Simulation summary

DD-RSH-CAM gives a bismuth-on-cadmium substitution in hexagonal cadmium(II) sulfide (remark: a further charge may be stable; a charge may not be stable) a most positive stable charge state of 2 e.
hybrid DFT (HSE06) predicts that the sulfur-barium pair (S_{O}–Ba_{Hf}) in monoclinic hafnium dioxide (charge +1, spin 1/2, on the O site with 3 Hf at a mean 2.08 Å, about C1 symmetry, nucleus: Hf with 7 O at 2.09 to 2.27 Å and 1 S at 2.54 Å, 2.54 Å from the atom with the most spin) (remark: this charge is never the stable one; the isotropic part lacks core polarization) has an isotropic component of the ¹⁷⁷Hf hyperfine tensor of -6.48 MHz and a dipolar ¹⁷⁷Hf hyperfine coupling constant T (A∥ = a_iso + 2T) of 0.34 MHz.
ωB97M-V//ωB97X-D3(BJ) predicts that gaseous Mg(NH2)(NHtBu) (name: amido(tert-butylamido)magnesium) has a cation relaxation energy (E_relaxed − E_neutral geometry) of -0.26 eV.
LAK on r2SCAN geometries gives a Zn atom (bonded to 4 O; 3.75 Å from the defect) at an O vacancy with one H 2.7 Å away (charge -1; as H on metal; the missing O was bonded to 2 In and 2 Zn; the metals nearest to the vacant site are In at 1.7 Å, Zn at 1.9 Å, In at 2.0 Å, Zn at 2.7 Å and Ga at 3.6 Å) in amorphous In-Ga-Zn-O (In:Ga:Zn = 5:1:6) (remark: such values missed their lab check; a learned potential made the glass; it may ionize in a larger cell; metals trap two of the electrons, and in HSE06 such forms are almost never as stable as charge +1) a ⁶⁷Zn quadrupolar coupling constant C_Q of 17.4 MHz.
r2SCAN+rVV10 gives the band of the umbrella of CH3 bonded to N (mixed with the antisymmetric deformation of CH3 bonded to Si; 2 modes per cell) at the reacting site after the step SiMe3(NMe2) → SiMe3* + NMe2* on pristine Cu(111) (cell area 0.9 nm²) (remark: such values missed their lab check in r2SCAN+rVV10; the product may have lower forms) a harmonic wave number of the lowest-energy mode in the band of 1419 1/cm and a position of the band's highest-lying mode in the harmonic approximation of 1447 1/cm.
DD-RSH-CAM predicts that a calcium-on-aluminum substitution in monoclinic GaAl7N8 (Cm, no. 8) (alloy with ordered site occupancy, 2a crystallographic site with 4 adjacent nitrogen atoms, 1.90 Å away on average) (remark: a lower state may be missing; this method missed its lab check on levels) has a photoluminescence linewidth at 300 K for recombination of a conduction-band electron with the defect in charge state 0 of 0.62 eV.
r2SCAN+rVV10 predicts that the etch step (*N)SiF3 + PF3(g) → *N(PF2) + SiF4(g) (PF3 breaking the last Si-N back bond; once the site has reacted with 2 HF) on NH2/NH-terminated β-Si3N4(0001) (6.0 NH2/nm², 6.0 NH/nm²) (1.50 nm² surface cell) (remark: not checked against measurements) has a ΔE_ads prior to reaction (< 0 when bound) of -0.35 eV, a reaction energy ΔE_r (free reactants → free products) of 0.05 eV, a ΔE_rxn (separated reactants → separated products, best site found) of -0.13 eV and a reaction energy from separated reactants to adsorbed products of -0.27 eV.
r2SCAN+rVV10 predicts that fluorinated anatase-phase TiO2(001) with 4.7 nm⁻² terminal F, after adsorbing 0.8 nm⁻² of HF (1.28 nm² surface cell) (remark: a rebuilt layer, which a real surface needn't reach) has an average Bader charge, before surface modification, on surface O atoms that receive 1 added H of -1.08 e, a mean net atomic charge (Bader) after modification, surface O with 1 added H neighbors of -1.10 e, an initial mean bond distance to back-bonded Ti neighbours, intact bonds, for surface O that takes up 1 added H of 1.825 Å and a d_bb(O–Ti), mean over intact back bonds, after modification, surface O bonded to 1 added H of 1.780 Å.
ωB97X-D3(BJ) predicts that the insertion channel of the gas-phase GeH2 + PtCl2(CO)2 reaction leading to Pt(GeH2Cl)Cl(CO)2 has a r(Pt···Cl) in the product (cleaved bond) of 3.82 Å, a Mayer bond order (MBO) of the cleaved Pt–Cl bond in the product of 0.00, a length of the newly formed Pt–Ge bond in the product of 2.42 Å, a Pt-Ge Mayer BO (bond formed, product) of 0.77, a length of the newly formed Ge–Cl bond in the product of 2.18 Å and a Ge-Cl Mayer BO (bond formed, product) of 0.96.
PBEsol on r2SCAN+rVV10 geometries gives a shorted capacitor of polar (Pca21) ZrO2 (001) between Ti-ended TiN(111) electrodes (8 cation planes thick, rock-salt TiN strained to fit the film, abrupt single-domain model, polarization counted from cubic fluorite, with 1/2 O added and 1/2 H added for each outermost cation at its top interface, polarized away from the top interface) (remark: not checked against measurements; includes any change in the interface's reconstruction) an uncorrected OH incorporation energy at the interface, relative to the stoichiometric interface and to O2 and H2 at 0 K of -5.54 eV per OH added.
RPBE//rev-vdW-DF2 gives AlH3(N(CH3)3) adsorbed on Al/Sc-terminated Al3Sc(111) precovered with 2.5 Me-amd per nm² (2.03 nm² cell, Me-amd: N,N'-dimethylacetamidinate) (remark: the same calculation in rev-vdW-DF2 missed its lab check on clean surfaces; the layer rearranges into a higher form than its reference, and a lower one may exist; it may split as it lands) an E_ads (negative if bound) of 0.13 eV.
HSE06 on r2SCAN geometries gives an O atom (bonded to 3 In and 1 Zn; to 2 In and 1 Zn without the defect; 3.74 Å from the defect) at interstitial H (charge +1; as a hydroxyl; nearest metals Zn at 2.3 Å, Zn at 2.5 Å, In at 2.6 Å, In at 2.8 Å and In at 2.8 Å) in amorphous In-Ga-Zn-O (In:Ga:Zn = 3:1:1) (remark: such values missed their lab check; a learned potential made the glass; includes a lasting rearrangement of the glass) a C_Q(¹⁷O) of 4.04 MHz.
r2SCAN on HSE06 geometries predicts that a cobalt-on-lanthanum substitution in hexagonal lanthanum(III) oxide (charge +3, spin 5/2, about Cs symmetry, nucleus: La with 7 O at 2.34 to 2.72 Å, 3.99 Å from the atom with the most spin, mean of 2 alike) (remark: hardly checked against measurements for such a metal; a lower, rearranged state exists; the isotropic part lacks core polarization) has an isotropic hyperfine constant a_iso of ¹³⁹La of 4.37 MHz and an anisotropic HF constant b of ¹³⁹La (defined by A∥ = a + 2b) of 1.19 MHz.
hybrid DFT (HSE06) predicts that the vacancy-oxygen pair (V_{C}–O_{C}) in diamond (carbon) (μ_tot(q = 0) = 2 μB, μ_tot(q = -1) = 3 μB) (remark: the spin is unsure) has a configuration coordinate displacement ΔQ for the 0/-1 transition of 1.61 amu^½ Å and a maximum ionic displacement between the 0 and -1 charge states of 0.30 Å.
DFT (r2SCAN) predicts that the substitutional In-Ni pair (both on Ag sites) in cubic elemental silver (Ag) (Fm-3m, no. 225) (periodic simulation cell of 108 sites) has a distance between the indium and nickel atoms in the most energetically favorable arrangement found of 2.76 Å.
rev-vdW-DF2 predicts that an ordered monolayer of the aminosilane C22H49NSi (O-H* + R-SiMe2(NMe2) → O-SiMe2R* + HNMe2, R = octadecyl) on hydroxylated rutile SnO2(110), with 4.7 terminal OH and 4.7 bridging OH per nm² (surface density 2.33 molecules per nm², 1 in each cell) (remark: not checked against measurements; sensitive to the slab's thickness) has an energy of reaction per attached molecule starting from the unfunctionalised substrate and the gas (negative if downhill) of -1.96 eV and a grafting energy per unit area from the vapour onto the ungrafted surface (negative = favourable) of -4.6 eV/nm².